First-principles data

Compound  System  Functional  Remark  Contact hyperfine parameter for O-17 [MHz]  Smallest-magnitude ¹⁷O A-tensor principal component [MHz]  Oxygen-17 principal hyperfine parameter A of intermediate magnitude [MHz]  Principal ¹⁷O hyperfine coupling constant of largest magnitude [MHz]
amorphous In₂O₃ (a-In₂O₃)  O atom (neighbours In at 2.06 Å (which has 5 O), In at 2.09 Å (5 O), In at 2.13 Å (6 O); 2.43 Å from the defect) at an O vacancy (charge +1; the missing O was bonded to 4 In; nearest metals In at 1.9 Å, In at 2.2 Å, In at 2.3 Å, In at 2.6 Å and In at 3.6 Å)  HSE06 on r2SCAN geometries  not checked against measurements; a learned potential made the glass; it may ionize in a larger cell; this form is never the stable one in HSE06  -42.4  -36.7  -37.0  -53.6
amorphous multicomponent oxide with In, Ga and Zn cations in a mole ratio of 1:1:2  O atom (neighbours Ga at 1.87 Å (which has 3 O), Zn at 1.95 Å (4 O), Zn at 2.07 Å (4 O), In at 2.31 Å (6 O); 3.16 Å from the defect) at an O vacancy (charge +1; the missing O was bonded to 1 Ga and 2 Zn; nearest metals Ga at 1.8 Å, Zn at 2.0 Å, Zn at 2.4 Å, Zn at 3.5 Å and Zn at 3.7 Å)  LAK on r2SCAN geometries  not checked against measurements; a learned potential made the glass; this form is never the stable one in HSE06  -45.0  -34.9  -35.1  -65.1
amorphous InGaZnO₄ generated with a cooling rate of 270 K/ps  O atom (neighbours Ga at 1.92 Å (which has 4 O), In at 2.20 Å (4 O), In at 2.24 Å (5 O), In at 2.35 Å (6 O); 2.7 Å from the defect) at an O vacancy (charge +1; the missing O was bonded to 2 In and 2 Zn; nearest metals Zn at 1.9 Å, In at 2.2 Å, In at 2.3 Å, Zn at 2.5 Å and Zn at 3.2 Å)  DFT-r2SCAN  not checked against measurements; a learned potential made the glass; this form is never the stable one in HSE06  -87.0  -79.0  -80.0  -101
amorphous multicomponent oxide with In, Ga and Zn cations in a mole ratio of 1:2:1  O atom (neighbours Ga at 1.88 Å (which has 4 O), Ga at 1.94 Å (4 O), In at 2.19 Å (5 O), In at 2.43 Å (5 O); 2.96 Å from the defect) at an O vacancy holding one H (charge 0; as H on metal; the missing O was bonded to 3 In and 1 Ga; nearest metals Ga at 2.2 Å, In at 2.4 Å, In at 2.5 Å, In at 2.6 Å and Zn at 3.1 Å)  HSE06 on r2SCAN geometries  not checked against measurements; a learned potential made the glass; it may ionize in a larger cell; this form is never the stable one in HSE06  -120  -107  -108  -144
amorphous multicomponent oxide with In, Ga and Zn cations in a mole ratio of 5:1:6  O atom (neighbours In at 2.23 Å (which has 6 O), In at 2.36 Å (6 O), Zn at 2.38 Å (5 O), In at 2.39 Å (4 O), In at 2.40 Å (6 O); 2.5 Å from the defect) at an O vacancy (charge +1; the missing O was bonded to 2 In and 2 Zn; nearest metals In at 1.7 Å, In at 2.1 Å, Zn at 2.4 Å, Zn at 2.7 Å and Zn at 2.9 Å)  DFT-r2SCAN  not checked against measurements; a learned potential made the glass; it may ionize in a larger cell; this form is never the stable one in HSE06  -45.1  -33.3  -33.7  -68.4
amorphous multicomponent oxide with In, Ga and Zn cations in a mole ratio of 1:3:2  O atom (neighbours Ga at 1.81 Å (which has 4 O), Ga at 1.81 Å (3 O), Zn at 1.97 Å (4 O); 3.06 Å from the defect) at an O vacancy holding one H (charge 0; as H on metal; the missing O was bonded to 2 Ga and 1 Zn; nearest metals Ga at 1.8 Å, Ga at 1.9 Å, Zn at 2.6 Å, Ga at 3.5 Å and Zn at 3.6 Å)  DFT-r2SCAN  not checked against measurements; a learned potential made the glass; this form is never the stable one in HSE06  -70.9  -57.8  -58.4  -96.4
a-GaZnO (Ga:Zn = 5:1)  O atom (neighbours Ga at 1.82 Å (which has 5 O), Ga at 1.85 Å (4 O), Zn at 2.14 Å (4 O); 1.62 Å from the defect) at an O vacancy holding one H (charge 0; as H on metal; the missing O was bonded to 2 Ga and 2 Zn; nearest metals Zn at 1.8 Å, Ga at 1.9 Å, Zn at 2.2 Å, Ga at 2.3 Å and Ga at 3.2 Å)  HSE06 on r2SCAN geometries  not checked against measurements; a learned potential made the glass; this form is never the stable one in HSE06  -38.8  -18.3  -18.8  -79.3
amorphous multicomponent oxide with In, Ga and Zn cations in a mole ratio of 4:1:1  O atom (neighbours Ga at 1.80 Å (which has 3 O), Zn at 1.95 Å (4 O), In at 2.19 Å (6 O); 1.92 Å from the defect) at an O vacancy holding one H (charge 0; as H on metal; the missing O was bonded to 2 In, 1 Ga and 1 Zn; nearest metals Zn at 2.0 Å, In at 2.3 Å, In at 2.3 Å, Ga at 2.3 Å and Ga at 3.3 Å)  LAK on r2SCAN geometries  not checked against measurements; a learned potential made the glass; it may ionize in a larger cell; this form is never the stable one in HSE06  -52.5  -40.5  -40.9  -76.1
a-GaZnO (Ga:Zn = 1:1)  O atom (neighbours Ga at 1.83 Å (which has 3 O), Ga at 1.84 Å (4 O), Zn at 2.00 Å (4 O); 3.09 Å from the defect) at an O vacancy (charge +1; the missing O was bonded to 2 Ga and 1 Zn; nearest metals Ga at 1.8 Å, Ga at 1.9 Å, Zn at 2.6 Å, Ga at 3.5 Å and Ga at 3.8 Å)  LAK on r2SCAN geometries  not checked against measurements; a learned potential made the glass; this form is never the stable one in HSE06  -29.4  -20.7  -20.9  -46.8
amorphous In-Zn oxide (In:Zn = 1:1)  O atom (neighbours Zn at 1.91 Å (which has 3 O), Zn at 1.95 Å (4 O), In at 2.12 Å (6 O); 2.74 Å from the defect) at interstitial H (charge 0; as H on metal; nearest metals Zn at 1.6 Å, Zn at 1.9 Å, In at 2.4 Å, Zn at 3.1 Å and Zn at 3.2 Å)  DFT-r2SCAN  a learned potential made the glass; the structure isn't a minimum in HSE06; this form is never the stable one in HSE06  -20.3  -0.2  -0.6  -60.3
amorphous In-Zn oxide (In:Zn = 1:5)  O atom (neighbours Zn at 1.89 Å (which has 4 O), Zn at 1.93 Å (4 O), In at 2.09 Å (5 O); 3.3 Å from the defect) at an O vacancy (charge +1; the missing O was bonded to 3 In; nearest metals In at 2.0 Å, In at 2.0 Å, In at 2.2 Å, Zn at 3.2 Å and Zn at 3.2 Å)  DFT-r2SCAN  not checked against measurements; a learned potential made the glass; it may ionize in a larger cell; this form is never the stable one in HSE06  -33.6  -22.6  -22.9  -55.3
a-InZnO (In:Zn = 1:2)  O atom (neighbours Zn at 2.00 Å (which has 4 O), Zn at 2.07 Å (4 O), In at 2.13 Å (3 O), In at 2.22 Å (5 O); 5.96 Å from the defect) at an O vacancy holding one H (charge 0; as H on metal; the missing O was bonded to 4 Zn; nearest metals Zn at 1.7 Å, Zn at 1.8 Å, Zn at 2.3 Å, Zn at 3.2 Å and Zn at 3.4 Å)  LAK on r2SCAN geometries  not checked against measurements; a learned potential made the glass; this form is never the stable one in HSE06  -49.6  -37.8  -38.5  -72.6
a-GaZnO (Ga:Zn = 1:2)  O atom (neighbours Ga at 1.85 Å (which has 3 O), Ga at 1.92 Å (4 O), Ga at 1.94 Å (4 O); 2.56 Å from the defect) at an O vacancy (charge +1; the missing O was bonded to 1 Ga and 2 Zn; nearest metals Zn at 1.6 Å, Ga at 1.8 Å, Zn at 2.4 Å, Ga at 3.2 Å and Zn at 3.4 Å)  DFT-r2SCAN  not checked against measurements; a learned potential made the glass; this form is never the stable one in HSE06  -48.6  -37.8  -38.1  -70.0
a-InGaO (In:Ga = 1:2)  O atom (neighbours Ga at 1.82 Å (which has 3 O), In at 2.13 Å (6 O), In at 2.13 Å (5 O); 2.86 Å from the defect) at an O vacancy (charge +1; the missing O was bonded to 2 In and 1 Ga; nearest metals Ga at 1.7 Å, In at 2.0 Å, In at 2.3 Å, Ga at 3.4 Å and Ga at 3.4 Å)  LAK on r2SCAN geometries  not checked against measurements; a learned potential made the glass; this form is never the stable one in HSE06  -57.9  -46.4  -46.8  -80.5
a-InZnO (In:Zn = 2:1)  O atom (neighbours In at 2.14 Å (which has 4 O), In at 2.16 Å (5 O), In at 2.24 Å (5 O), In at 2.43 Å (6 O); 3.0 Å from the defect) at an O vacancy (charge +1; the missing O was bonded to 3 In; nearest metals In at 1.8 Å, In at 2.3 Å, In at 3.4 Å, In at 3.6 Å and In at 3.7 Å)  DFT-r2SCAN  not checked against measurements; a learned potential made the glass; it may ionize in a larger cell; this form is never the stable one in HSE06  -60.1  -48.4  -48.6  -83.2
amorphous In-Ga-Zn oxide (In:Ga:Zn = 2:3:1)  O atom (neighbours Ga at 1.86 Å (which has 4 O), Ga at 1.91 Å (3 O), In at 2.09 Å (6 O); 3.94 Å from the defect) at an O vacancy holding one H (charge 0; as H on metal; the missing O was bonded to 1 In, 1 Ga and 1 Zn; nearest metals In at 1.9 Å, Zn at 2.1 Å, Ga at 2.3 Å, In at 3.3 Å and In at 3.4 Å)  DFT-r2SCAN  not checked against measurements; a learned potential made the glass; it may ionize in a larger cell; this form is never the stable one in HSE06  -57.6  -48.9  -49.1  -74.8
amorphous In-Ga oxide (In:Ga = 1:5)  O atom (neighbours Ga at 1.91 Å (which has 4 O), Ga at 1.97 Å (4 O), Ga at 2.10 Å (4 O); 1.66 Å from the defect) at an O vacancy (charge +1; the missing O was bonded to 3 Ga; nearest metals Ga at 1.8 Å, Ga at 1.8 Å, Ga at 2.0 Å, Ga at 3.3 Å and Ga at 3.5 Å)  LAK on r2SCAN geometries  not checked against measurements; a learned potential made the glass; this form is never the stable one in HSE06  -97.0  -87.0  -87.0  -117
amorphous multicomponent oxide with In, Ga and Zn cations in a mole ratio of 3:1:1  O atom (neighbours In at 2.16 Å (which has 6 O), In at 2.16 Å (4 O), In at 2.19 Å (5 O), In at 2.34 Å (6 O); 3.25 Å from the defect) at an O vacancy (charge +1; the missing O was bonded to 1 In and 3 Zn; nearest metals In at 2.1 Å, Zn at 2.2 Å, Zn at 2.5 Å, Zn at 2.7 Å and Zn at 3.3 Å)  LAK on r2SCAN geometries  not checked against measurements; a learned potential made the glass; it may ionize in a larger cell; this form is never the stable one in HSE06  -73.9  -66.7  -67.0  -88.1
amorphous In-Ga-Zn oxide (In:Ga:Zn = 1:4:1)  O atom (neighbours Ga at 1.81 Å (which has 4 O), Zn at 1.92 Å (4 O), Zn at 1.98 Å (5 O); 2.43 Å from the defect) at interstitial H (charge 0; as H on metal; nearest metals Zn at 1.7 Å, Zn at 1.8 Å, Ga at 2.9 Å, Ga at 3.0 Å and In at 3.1 Å)  LAK on r2SCAN geometries  a learned potential made the glass; the structure isn't a minimum in HSE06; this form is never the stable one in HSE06  -41.1  -20.0  -20.2  -83.0
amorphous Ga₂O₃ (a-Ga₂O₃)  O atom (neighbours Ga at 1.85 Å (which has 4 O), Ga at 1.86 Å (4 O), Ga at 1.99 Å (4 O); 3.24 Å from the defect) at an O vacancy holding two H (charge +1; as one H on metal and a hydroxyl; the missing O was bonded to 3 Ga; nearest metals Ga at 1.9 Å, Ga at 1.9 Å, Ga at 2.5 Å, Ga at 3.3 Å and Ga at 3.5 Å)  LAK on r2SCAN geometries  not checked against measurements; a learned potential made the glass; this form is never the stable one in HSE06  -149  -137  -137  -172
amorphous multicomponent oxide with In, Ga and Zn cations in a mole ratio of 2:1:1  O atom (neighbours Ga at 1.85 Å (which has 4 O), Ga at 1.89 Å (4 O), In at 2.40 Å (6 O); 2.05 Å from the defect) at an O vacancy (charge +1; the missing O was bonded to 1 In, 1 Ga and 1 Zn; nearest metals Zn at 1.7 Å, Ga at 2.0 Å, In at 2.2 Å, Ga at 2.8 Å and Zn at 3.5 Å)  HSE06 on r2SCAN geometries  not checked against measurements; a learned potential made the glass; it may ionize in a larger cell; this form is never the stable one in HSE06  -40.6  -32.3  -32.5  -56.9
a-GaZnO (Ga:Zn = 2:1)  O atom (neighbours Ga at 1.85 Å (which has 4 O), Zn at 1.91 Å (4 O), Ga at 1.92 Å (5 O); 2.63 Å from the defect) at an O vacancy (charge +1; the missing O was bonded to 3 Ga; nearest metals Ga at 1.9 Å, Ga at 2.1 Å, Ga at 2.4 Å, Ga at 2.8 Å and Zn at 3.1 Å)  LAK on r2SCAN geometries  not checked against measurements; a learned potential made the glass; this form is never the stable one in HSE06  -44.5  -31.7  -32.4  -69.5
a-GaZnO (Ga:Zn = 1:5)  O atom (neighbours Zn at 1.96 Å (which has 4 O), Zn at 1.98 Å (4 O), Zn at 1.98 Å (4 O), Zn at 2.07 Å (4 O); 2.46 Å from the defect) with the most spin in its sphere at interstitial H (charge 0; as H on metal; nearest metals Zn at 1.7 Å, Zn at 1.8 Å, Zn at 3.1 Å, Zn at 3.3 Å and Ga at 3.3 Å)  DFT-r2SCAN  a learned potential made the glass; the structure isn't a minimum in HSE06; this form is never the stable one in HSE06  -25.0  2.0  2.0  -81.0
amorphous multicomponent oxide with In, Ga and Zn cations in a mole ratio of 1:3:6  O atom (neighbours Ga at 1.90 Å (which has 3 O), Zn at 1.97 Å (4 O), Zn at 2.09 Å (5 O), Zn at 2.20 Å (4 O); 2.43 Å from the defect) at an O vacancy holding one H (charge 0; as H on metal; the missing O was bonded to 1 Ga and 2 Zn; nearest metals Ga at 1.7 Å, Zn at 1.8 Å, Zn at 2.2 Å, Zn at 2.6 Å and Ga at 3.2 Å)  LAK on r2SCAN geometries  not checked against measurements; a learned potential made the glass; this form is never the stable one in HSE06  -7.8  -0.8  -1.6  -20.9
a-InZnO (In:Zn = 1:3)  O atom (neighbours Zn at 1.86 Å (which has 4 O), Zn at 1.88 Å (3 O), Zn at 1.94 Å (4 O); 3.07 Å from the defect) at an O vacancy (charge +1; the missing O was bonded to 4 Zn; nearest metals Zn at 1.7 Å, Zn at 2.0 Å, Zn at 2.4 Å, Zn at 2.5 Å and Zn at 3.4 Å)  DFT-r2SCAN  not checked against measurements; a learned potential made the glass; this form is never the stable one in HSE06  -44.5  -33.1  -33.5  -67.0
amorphous multicomponent oxide with In, Ga and Zn cations in a mole ratio of 1:1:4  O atom (neighbours Ga at 1.82 Å (which has 4 O), Zn at 1.96 Å (3 O), In at 2.15 Å (5 O); 2.82 Å from the defect) at interstitial H (charge 0; as H on metal; nearest metals Zn at 1.7 Å, Zn at 1.7 Å, Zn at 3.3 Å, Ga at 3.4 Å and In at 3.5 Å)  LAK on r2SCAN geometries  a learned potential made the glass; the structure isn't a minimum in HSE06; this form is never the stable one in HSE06  -10.1  -0.5  -0.7  -29.2
amorphous In-Ga-Zn oxide (In:Ga:Zn = 3:1:2)  O atom (neighbours Ga at 1.89 Å (which has 4 O), In at 2.19 Å (4 O), In at 2.20 Å (6 O), In at 2.57 Å (5 O); 3.39 Å from the defect) at an O vacancy (charge +1; the missing O was bonded to 1 In, 1 Ga and 2 Zn; nearest metals Ga at 1.8 Å, In at 2.0 Å, Zn at 2.6 Å, Zn at 2.8 Å and Zn at 2.9 Å)  LAK on r2SCAN geometries  not checked against measurements; a learned potential made the glass; the structure isn't a minimum in HSE06; this form is never the stable one in HSE06  -48.0  -36.9  -37.1  -69.9
a-InGaO (In:Ga = 2:1)  O atom (neighbours In at 2.07 Å (which has 6 O), In at 2.20 Å (6 O), In at 2.24 Å (6 O), In at 2.42 Å (5 O); 2.53 Å from the defect) at an O vacancy (charge +1; the missing O was bonded to 2 In and 1 Ga; nearest metals Ga at 1.9 Å, In at 2.0 Å, In at 2.7 Å, In at 3.3 Å and In at 3.5 Å)  HSE06 on r2SCAN geometries  not checked against measurements; a learned potential made the glass; it may ionize in a larger cell; this form is never the stable one in HSE06  -60.9  -52.1  -52.3  -78.4
a-InZnO (In:Zn = 5:1)  O atom (neighbours In at 2.15 Å (which has 6 O), In at 2.18 Å (5 O), In at 2.20 Å (4 O), In at 2.56 Å (6 O); 3.33 Å from the defect) at an O vacancy (charge +1; the missing O was bonded to 3 In; nearest metals In at 2.1 Å, In at 2.5 Å, In at 2.6 Å, In at 3.1 Å and In at 3.3 Å)  HSE06 on r2SCAN geometries  not checked against measurements; a learned potential made the glass; it may ionize in a larger cell; this form is never the stable one in HSE06  -82.0  -71.0  -72.0  -102